Computed values

vacuum-separated ZrO2 (001) slab containing 6 cation planes and constructed from the tetragonal structure (space group P42/nmc), indexed on a 3.6 × 3.6 × 5.2 Å cell, with 3 H2O taken up on each face per 26 Å² cell
functional: PBEsol on r2SCAN+rVV10 geometries
remark: not checked against measurements; the film left that phase as it relaxed, and what it became depends on the search; some molecules are loosely bound and turn easily; sensitive to the arrangement of H
unsigned vacuum potential jump ΔV_vac between opposite faces: 0.21 eV

isolated HfO2(111) slab of 5 cation planes built from the cubic P-43m phase, with 1 HF taken up on each face per 44 Å² cell
functional: PBEsol on r2SCAN+rVV10 geometries
remark: not checked against measurements; the film left that phase as it relaxed, and what it became depends on the search; sensitive to the arrangement of H
unsigned vacuum potential jump ΔV_vac between opposite faces: 0.00 eV

free-standing (111) slab of monoclinic (P21/c) Hf0.5Zr0.5O2 with 8 cation layers, Hf and Zr in alternate planes, with 4 H2O taken up on each face per 49 Å² cell
functional: PBEsol on r2SCAN+rVV10 geometries
remark: not checked against measurements; sensitive to the arrangement of H
unsigned vacuum potential jump ΔV_vac between opposite faces: 0.12 eV